Calculated properties

r²SCAN+rVV10 run on Te(tBu)2 adsorbed on bare Cu(111), coverage 0.67 per nm², intact finished: shortest interfacial Te-Cu bond, adsorbate Te to substrate Cu = 2.61 Å, largest adsorption-induced change in Te-C bond length = 0.093 Å, maximum change in C–C bond length upon adsorption = -0.015 Å
transition-state theory on optB88-vdW//r²SCAN+rVV10 run on clean (0001) facet of Ru, bis(ethylcyclopentadienyl)ruthenium adsorbed on a full inhibitor layer of butylamine (bound by BuNH2 → C4H10N* + ½ H2; 2.5 per nm²), lateral cell area 1.57 nm², under 10 Pa of gas (remark: not checked against measurements; with estimated vibrations) finished: log₁₀ of the equilibrium fractional surface coverage of the undissociated molecule at 250 °C, reactions excluded = -5.2
r²SCAN ΔSCF on r²SCAN+rVV10 geometries run on bare monoclinic HfO2(-111), F atom (bonded to 3 Hf of the surface) of reacted F2 (split into 2 × F (on Hf)), coverage 0.76 per nm² (remark: not checked against measurements; other products may be lower) finished: F 1s BE shift (reference: F attached to F in F₂ vapor) = -7.45 eV, ΔBE_initial(F 1s) vs F bonded to F in gas-phase F₂ = -4.33 eV, final-state contribution to the F 1s core-level shift relative to F bonded to F in gas-phase F₂ = -3.12 eV
HSE06 ΔSCF on r²SCAN+rVV10 geometries run on Ge(100)-(2×1) with every dimer capped by one OH and one H, the OH groups aligned on one side of the row (remark: a 3p hole stands in for the 3d one) finished: bulk-like Ge 3d5/2 binding energy at about 6 Å depth (vacuum-level reference, calibrated using one measured line) = 33.95 eV